Computed values

single tin adatom at an A-type step, with its square microfacet, on Ni(111) / transition-state theory on r2SCAN+rVV10 with RPBE's prefactor (remark: this method missed its lab check on barriers) / adatom jump rate per path on the terrace at 25 °C: 1.7e+10 s⁻¹ / adatom jump rate per path on the terrace at 100 °C: 3.9e+10 s⁻¹
an extra Ga atom in amorphous Cu50Ta50, relaxed from the largest voids, mean over sites / r2SCAN (remark: a learned potential made the glass) / net Bader charge on Ga in the relaxed resting position: -0.25 e / Bader volume of Ga at its equilibrium site: 14.2 Å^3 / μ(Ga) at the equilibrium site: 0 Bohr magnetons / minimum interatomic distance to Ga at its resting site: 2.34 Å
reaction Al(N(CH3)2)2(iPr-amd)* → Al(N(CH3)2)2* + iPr-amd* on Al-terminated NiAl(100), iPr-amd: N,N'-diisopropylacetamidinate / harmonic transition-state theory on rev-vdW-DF2 (remark: this method missed its lab check on barriers) / base-10 logarithm of the forward reaction rate constant in s⁻¹ at 200 °C: 5.2 / base-10 logarithm of the forward reaction rate constant in s⁻¹ at 300 °C: 6.6 / base-10 logarithm of the forward reaction rate constant in s⁻¹ at 400 °C: 7.6 / common logarithm of the rate constant of the back reaction in s⁻¹ per site, at 300 °C and unit coverages: -3.2 / log10 of the probability of reaction per surface impingement from the gas at 300 °C: 0.0
polar orthorhombic (Pca21) Hf0.5Zr0.5O2, clamped to the polar phase's (101) plane at -2% biaxial strain, in its own lowest orientation, one quasi-random Hf16Zr16O64 cell / r2SCAN+rVV10 / cell volume normalised by the number of cation sites: 32.74 Å^3 / mean in-plane stress (tensile positive): -8.5 GPa
bare iridium (111) substrate, gain peak (mostly the scissor of NH2 bonded to two Ir) in the infrared difference spectrum (after less before, reacting groups only, field normal to the surface, 20 cm-1 line width) of the step N2H4 → NH2* + NH2* (N2H4 dissociates at its N-N bond), slab model with a cell area of 1.0 nm² / r2SCAN+rVV10 (remark: not checked against measurements; the product may have lower forms) / IR intensity gain per cell, expressed as a single line of equal peak height: 59 km/mol
Mg_4 cluster on the bare TiSi2(001) surface of the C54 phase / r2SCAN+rVV10 (remark: the thin slab distorts; the surface is metastable, as it has a lower form; this method missed its lab check; reactions weren't searched for, so a lower one may exist) / energy of the configuration with broken surface bonds relative to the lowest-energy intact one: -0.32 eV
amorphous indium gallium zinc oxide with an atomic ratio of In:Ga:Zn = 1:1:4, Zn atom (bonded to 4 O at 1.97 to 2.01 Å), sample 5, generated by quenching, no defect introduced / HSE06 on r2SCAN geometries (remark: such values missed their lab check; a learned potential made the glass) / nuclear quadrupole coupling constant C_Q of ⁶⁷Zn: -11.6 MHz
Cl-terminated Si(111) (one Cl per surface Si atom), band of the Si-Cl stretch of Cl bonded to Si (one mode per cell), slab model with a cell area of 1.2 nm² / r2SCAN+rVV10 / harmonic frequency: 582 cm⁻¹
ZrSiO4 [I41/amd], F on O's site next to N on O's site, charge 0, atom: F with 1 Si at 1.71 Å and 2 Zr at 2.24 to 2.59 Å, part of the defect / HSE06 ΔSCF on r2SCAN geometries (remark: such values missed their lab check, which had only other elements) / F 1s core-level binding energy shift relative to substitutional F on the O site in charge state +1: -0.89 eV
(111)-oriented CaF2 surface, reaction Ca(NMe2)* + F* + Ga(NMe2)3(g) → Ca(NMe2)2* + GaF(NMe2)2(g) at a top Ca atom (originally bonded to 7 F), in-plane supercell area: 1.52 nm2 / RPBE//r2SCAN+rVV10 (remark: not checked against measurements; a state may be metastable) / ΔE of ligand uptake: 1.84 eV
HfZrO4 [Pc], C on O's site next to Sr on Hf's site, polar orthorhombic phase, Hf and Zr in alternate (001) planes, charge -1, spin 1/2, on the O site with 2 Hf and 1 Zr at a mean 2.11 Å, about C1 symmetry, nucleus: Sr with 7 O at 2.36 to 3.06 Å and 1 C at 2.61 Å, part of the defect, 2.61 Å from the atom with the most spin / PBEsol on HSE06 geometries / ⁸⁷Sr quadrupolar coupling constant CQ: -59.6 MHz / net unpaired spin inside the atomic Voronoi polyhedron: 0.011 electrons
NiSi2 [Fm-3m, cubic], isolated 1.24 nm thick (111) slab, 12 atomic layers thick, terminated on each side by Si 0.78 Å above the next Ni plane before relaxation, ordered top-side N adsorption at 8×10¹⁴ atoms/cm² / RPBE on rescaled r2SCAN geometries (remark: this method missed its lab check on elements' work functions) / electron work function W, mean of the top and bottom sides: 5.40 eV
amorphous ternary oxide containing gallium and zinc in a mole ratio of 5 to 1, O atom (bonded to 3 Ga; 3.63 Å from the defect) at an O vacancy holding one H (charge +1; as H on metal; the missing O was bonded to 3 Ga; nearest metals Ga at 1.8 Å, Ga at 2.1 Å, Ga at 2.9 Å, Ga at 3.1 Å and Ga at 3.7 Å) / r2SCAN (remark: such values missed their lab check; a learned potential made the glass; includes a lasting rearrangement of the glass) / NQCC C_Q for ¹⁷O: 4.94 MHz / quadrupolar asymmetry parameter ηQ: 0.40
subsurface interstitial O under the Pt(111) surface, the most weakly bound atom of an adsorbed layer of 14.8 O atoms/nm² (7 per cell), with the others left on the surface, most stable site up to 2.15 Å deep / rev-vdW-DF2 (remark: a host atom moved far off its site; metastable, as a structure with a displaced host atom lies lower) / largest shift in a host atom's position caused by all oxygen atoms in the cell: 1.40 Å / energy cost of the host-lattice distortion caused by all O atoms in the cell together: 3.10 eV
isolated Bi adatom at a close-packed step edge of W(110) / transition-state theory on PBEsol with r2SCAN+rVV10's prefactor (remark: the same calculation in r2SCAN+rVV10 missed its lab check on barriers) / rate constant k(25 °C) per path for hops along the step's lower edge: 71000 s⁻¹ / rate constant k(100 °C) per path for hops along the step's lower edge: 2e+06 s⁻¹ / rate constant k(250 °C) per path for hops along the step's lower edge: 9.2e+07 s⁻¹ / rate constant k(400 °C) per path for hops along the step's lower edge: 7.7e+08 s⁻¹
initially bare tetragonal SrTiO3(001), SrO-ended, after adsorbing 9.9 HBr per nm², 1.21 nm² cell / RPBE//r2SCAN+rVV10 (remark: a lower structure may exist; a rebuilt layer, which a real surface needn't reach) / vacuum-level shift ΔE_vac from the unmodified surface, with the slab-interior potential as reference: 4.38 eV
O monovacancy close to the am-SiO2/beta-Ga2O3(-201) heterointerface, 1.7 Å into the β-Ga2O3 from interface 1, at a site bonded to 3 Ga, Fermi level at the VBM of β-Ga2O3, against O2 molecules / HISS (remark: one site in one model; a nearby site is lower; a lower state of another sort isn't counted; not converged with the cell's size; not checked against measurements) / formation energy, charge state +2: -3.00 eV
amorphous In-Zn oxide (In:Zn = 1:5), O atom (bonded to 1 In and 2 Zn; 3.25 Å from the defect) at an O vacancy (charge +2; the missing O was bonded to 3 In and 1 Zn; nearest metals In at 2.3 Å, In at 2.4 Å, In at 2.7 Å, Zn at 2.8 Å and Zn at 3.2 Å) / r2SCAN (remark: such values missed their lab check; a learned potential made the glass) / NQCC C_Q for ¹⁷O: 4.68 MHz / quadrupolar asymmetry parameter ηQ: 0.29
aminated monoclinic HfO2(001), with 3.8 bridging NH2 and 3.8 bridging OH per nm², band of the bend of OH bonded to two Hf (the lower in wavenumber of 2 such; 3 modes per cell) at the reacting site before the step N-H* + HfCl4 → N-HfCl3* + HCl, 1.1 nm² cell / PBEsol (remark: not checked against measurements) / absolute IR intensity A per cell (E-field perpendicular to the surface): 39 km/mol
1L SiGeSeTe (SnS-type, top Si/Te, bottom Ge/Se), homogeneous polarization reversal with the lattice held fixed / r2SCAN+rVV10 (remark: not checked against measurements; the gap closes away from the polar form, so it's sensitive to the k-mesh) / polarization switching barrier: 186.27 meV per 4-atom cell
a shorted capacitor of wurtzite Al0.67Sc0.33N (0001) between Pt(111) electrodes, 8 cation planes thick, ordered alloy with zigzag chains of the rarer cation, fcc Pt strained to fit the film, abrupt single-domain model, with Ta in place of the metal of the electrode's first plane at its top interface, polarized away from the top interface / r2SCAN+rVV10 (remark: not checked against measurements; an electrode reconstructed) / out-of-plane electric field in the film (negative when opposite to the polarization): 8.4 MV/cm
cubic Y2O3 [Ia-3, cubic], H_i–Si_Y center, charge +2, on the Y site with 6 O at 2.25 to 2.33 Å, atom: Si with 4 O at 1.68 to 1.69 Å, part of the defect / HSE06 ΔSCF on r2SCAN geometries (remark: such values missed their lab check; the frozen core may make Si's shifts 10 to 20% too large) / Si 2p core-level binding energy shift relative to substitutional Si on the Y site in charge state +1: 0.26 eV
the gas-phase protolysis Cu(acac)2 + HN(CH3)2 → Cu(N(CH3)2)(acac) + Hacac, Hacac: acetylacetone (enol), acac: acetylacetonate / r2SCAN-D4//ωB97X-D3(BJ) (remark: the same calculation in ωB97M-V missed its lab check on transition metals' reaction enthalpies) / heat of reaction ΔH at 298 K: 75.3 kJ mol⁻¹
MoCo2B4 [Immm, orthorhombic] / LAK (remark: not checked against measurements) / a-axis ρ₀λ figure of merit in the constant-mean-free-path approximation: 14.2 ×10⁻¹⁶ Ω m² / product of bulk resistivity and electron mean free path for current along b, with constant mean free path: 11.2 ×10⁻¹⁶ Ω m² / (ρ₀λ)_c, constant mean free path: 22.5 ×10⁻¹⁶ Ω m² / directionally averaged resistivity–mean free path product, constant-λ approximation: 14.7 ×10⁻¹⁶ Ω m²
Ag [Fm-3m], interstitial He at the intrinsic stacking fault on (111), relative to its lowest site in the bulk / PBEsol on rescaled r2SCAN geometries (VASP) (remark: not checked against measurements) / E_site at d = 0.0 Å from the fault center (next to 6 Ag): -0.052 eV
[Zr(C3H6NO3)(OH)3(H2O)2] in water, capped octahedral, singlet, ligand bound by 1 amine N and 1 carboxyl O, protonated at alcohol O; ligand, in any protonation state: L-serinate / ωB97M-V/SMD//B3LYP-D4 with 12 explicit outer waters / combined IAO charge of all outer-sphere H2O molecules: -0.08 e
elementary step Rh(CH2CHCH2)* + O* → Rh(CH2CHCH)* + OH* on Rh(100) / r2SCAN+rVV10//rev-vdW-DF2 (remark: the same calculation in rev-vdW-DF2 missed its lab check) / Ea relative to separately adsorbed reactants: 1.00 eV
interstitial H near the Si(001)/HfO2 interface, 0.2 Å into the Si from interface 1, the upper (001) face of Si against HfO2, bonded to 1 O at charge +1, bonded to 2 Hf at charge -1 / TASK (remark: one site in one model; shallow levels aren't counted; its depth differs with its charge) / charge state of lowest formation energy over the whole Si band gap: 1 e
PtCoO2 [R-3m], delafossite structure, in tension along [10-10], other stresses relaxed / PBEsol / true tensile stress at 1% strain: 2.83 GPa / true tensile stress at 2.5% strain: 6.83 GPa / true tensile stress at 5% strain: 13.1 GPa / true tensile stress at 7.5% strain: 19.0 GPa / true tensile stress at 10% strain: 24.5 GPa / true tensile stress at 12.5% strain: 28.8 GPa
rearranged bare monoclinic ZrO2(001) after adsorption of 2.8 HCl/nm², in-plane supercell area: 1.07 nm2 / r2SCAN+rVV10 (remark: a rebuilt layer, which a real surface needn't reach) / Q_Bader (mean, before modification) of surface Zr that ends up bonded to 1 added Cl: 2.61 e / mean Bader charge of surface Zr bonded to 1 added Cl, after modification: 2.63 e / mean d(Zr–O) of intact back bonds, pre-modification, surface Zr receiving 1 added Cl: 2.102 Å / mean interatomic distance along intact Zr–O back bonds in the modified surface, for surface Zr binding 1 added Cl: 2.131 Å
amorphous indium gallium zinc oxide with an atomic ratio of In:Ga:Zn = 3:2:1, O atom (bonded to 2 In and 1 Ga; 3.98 Å from the defect) at interstitial H (charge +1; as a hydroxyl; nearest metals Zn at 2.3 Å, Ga at 2.4 Å, In at 2.6 Å, Ga at 3.0 Å and In at 3.0 Å) / HSE06 on r2SCAN geometries (remark: such values missed their lab check; a learned potential made the glass) / NQCC C_Q for ¹⁷O: 5.62 MHz
InGaZnO4 (R3m) containing 1.4×10²¹ cm⁻³ of Tl_Zn defects (11.1% of Zn sites), host crystal with unmixed Ga and Zn layers at its undoped r2SCAN lattice constants, regularly spaced neutral dopants, without spin-orbit effects / r2SCAN (remark: the same calculation in HSE06 missed its lab check) / calculated Eg(charged) − Eg(neutral) for the undoped host with as many extra electrons in jellium: -0.002 eV / optical gap widening in a charged cell of the undoped host with as many extra electrons and a uniform positive background: 1.354 eV / optical mass m_opt with the donors replaced by host atoms and jellium at the same free-electron count: 0.465 m₀ / unscreened free-carrier plasma energy of the undoped crystal with as many electrons and a uniform neutralising background: 2.01 eV